palladium diselenide in #205; PBE+rVV10L; density of states within about 0.4 eV of the Fermi level 0.579 states/eV per atom
L10 PdMn, +4.5% shear deformation between [100] and [001]; WC; density of states within about 0.4 eV of the Fermi level 0.481 states/eV per atom; largest spin moment on one atom 3.810 μB [observed: unstrained PdMn (CuAuI type, P4/mmm): ordered moment 4.4 μB (for Mn, 298 K, neutron diffraction)]
simple cubic elemental antimony, starting from the P21/m structure; r²SCAN+D3(BJ) (remark: doubtful); density of states within about 0.4 eV of the Fermi level 0.521 states/eV per atom
Sn6C5Ge in #156, pressure: 8 GPa; LDA; density of states within about 0.4 eV of the Fermi level 0.155 states/eV per atom